## OH-terminated amorphous SiO<sub>2</sub> (4.1 OH/nm²), reaction O-H* + O-GeH3* → (O)2GeH2* + H2 (later ligand exchange; following O-H* + Ge2H6 → O-GeH3* + GeH4; the grafted Ge is bonded to one O of the surface; GeH3 = germyl), 1.45 nm² cell
HSE06-D3(BJ)//r²SCAN+rVV10 results
remark: r2SCAN+rVV10 missed its lab check on barriers; may be largely strain; one patch of a glass that a learned potential made
activation energy E<sub>a</sub>: 2.11 eV
activation energy of the reverse reaction starting from the adsorbed products: 1.57 eV

## a-Si<sub>3</sub>N<sub>4</sub> surface at coverages of 4.3 nm⁻² for NH<sub>2</sub> and 4.3 nm⁻² for NH, etch step (*N)2(*NH)SiF + HF(g) + HF(g) → (*N)(*NH)SiF2 + *NH + HF(g) (HF breaking the Si-N back bond (to *N), with a second HF as the proton's relay), at the Si that starts bonded to F at 1.61, N at 1.70, N at 1.78 and N at 1.82 Å, whose 1.78 Å bond breaks, 1.16 nm² cell
RPBE//r²SCAN+rVV10 results
remark: r2SCAN+rVV10 missed its lab check on barriers; a higher saddle may lie on the way; a proton is already shared or passed in the adsorbed state; its edge-sharing tetrahedra may be unusually reactive; one patch of a glass that a learned potential made; one site of one small amorphous model; the surface is metastable, as it has a lower form
intrinsic activation barrier (referenced to the adsorbed reactants): 1.65 eV

## otherwise H-terminated Ge(001)-(2×1), reaction SnCl2(g) → SnCl2* (addition to dangling bonds; the Sn atom bridges the two sites) at the two atoms of one dimer (bare Ge and bare Ge), 2.56 nm² cell
r²SCAN+rVV10 results
remark: this method missed its lab check on barriers; a barrierless path may exist; a lower path may exist
transition-state energy relative to the adsorbed state: 0.93 eV
ΔE<sub>TS</sub> with reactants at infinite separation as reference: -0.96 eV
reverse barrier: 0.34 eV

## (110) surface of silicon with every outermost atom terminated by a single fluorine atom, etch step (*Si)(*SiF)SiF2 + H2O(g) → (*Si)SiF2(OH) + *SiHF (H2O breaking the Si-Si chain bond; once the site has reacted with 1 F2), 1.25 nm² cell
RPBE//r²SCAN+rVV10 results
remark: r2SCAN+rVV10 missed its lab check on barriers
intrinsic activation barrier (referenced to the adsorbed reactants): 1.87 eV
saddle-point energy relative to the separated-reactant asymptote: 1.83 eV
reverse barrier: 1.66 eV

## (111) surface of diamond covered with hydrogen except at the reaction site, reaction H(g) + CH3* → CH4(g) (abstraction by a radical) at a surface C atom, a neighbouring C bears H, 0.88 nm² cell
HSE06-D3(BJ)//r²SCAN+rVV10 results
remark: r2SCAN+rVV10 missed its lab check on barriers
transition-state energy relative to the adsorbed state: 1.20 eV
ΔE<sub>TS</sub> with reactants at infinite separation as reference: 1.19 eV
activation energy of the reverse reaction starting from the adsorbed products: 2.40 eV